| Crystal | Symmetry | Functional | Remark | Excess enthalpy over a mechanical mixture of R3c PbSiS3 and R3c SnSiS3 [meV per atom] |
|---|---|---|---|---|
| PbSnSi2S6 | R3 | SCAN | doubtful: it includes the strain energy of another functional's geometry | 0.347 |